LAK on r²SCAN geometries gives a Ga atom (bonded to 4 O; 3.65 Å from the defect) at interstitial H (charge +1; as a hydroxyl; nearest metals Zn at 2.4 Å, In at 2.6 Å, Zn at 2.6 Å, Zn at 2.8 Å and In at 2.9 Å) in amorphous InGaZnO4 of low density (5.24 g/cm³) (remark: such values missed their lab check; a learned potential made the glass) a NQCC C_Q for Ga-71 of 16.0 MHz.
r2SCAN gives a Zn atom (bonded to 4 O at 1.90 to 1.99 Å) in amorphous 1:3:6 indium-gallium-zinc oxide (no defects, quench #4) (remark: such values missed their lab check; a learned potential made the glass) a QCC C_Q for Zn-67 of -13.7 MHz and a quadrupolar asymmetry parameter η_Q of 0.70.